Ti2InN [P63/mmc], Nb substituting for In, 1 in 8 | HSE06 hybrid DFT | DOS near EF (about ±0.4 eV): 0.383 states/eV per atom
rhombohedral Hf2V3Co [R-3m, rhombohedral], neutral N interstitial, 24-atom supercell | HSE06 hybrid DFT | DOS near EF (about ±0.4 eV): 0.583 states/eV per atom
monoclinic Ba7Sb4O [C2/m, monoclinic] | DFT (PBEsol) | volume per atom: 40.8 A^3/atom
alpha-titanium(III) oxide, substitutional F on the O site, with 16.7% fluorine | DFT (PBEsol) | DOS near EF (about ±0.4 eV): 0.427 states/eV per atom